Simulation summary

| Compound | Symmetry | Theory | Effective hole mass 11° away from the [10−1] direction [m_0] | Hole effective mass at 15° from the normal to the ac plane [m_0] | Hole mass 20° off the a-axis [m_0] |
|---|---|---|---|---|---|
| EuCsTe3O8 | P-1 | r2SCAN meta-GGA | 4.7 | 7.4 | 11 |